Calculated properties

Ag on Zn's site next to In on Zn's site in wurtzite ZnO in P63mc (charge 0, atom: Ag with 4 O at 2.25 to 2.37 Å, part of the defect) was studied in HSE06 ΔSCF on r²SCAN geometries (remark: such values missed their lab check, which had only other elements), where its Ag 3d binding energy minus that of silver substituting for zinc in charge state -1 equals 0.51 eV.